Computed values

formula & symmetry & method & result \\
\hline
Mg2Pt3O8 & P6_3mc, no. 186 & r²SCAN & shear modulus μ 61 GPa; modulus of elasticity in tension 161 GPa \\
MgScAlO4(11-20) surface & R3m, no. 160 & r²SCAN & specific surface energy 1.42 J m-2 \\
Mn5GeB2 & I4/mcm & r2SCAN+DMFT at 600 K with a fixed double counting, paramagnetic & DMFT bandgap E_g in the PM phase 0.0 eV; long-time local moment from DMFT 1.58 μB \\
ZrAsTe & Immm & r²SCAN & V/N 24.1 Å³ per atom \\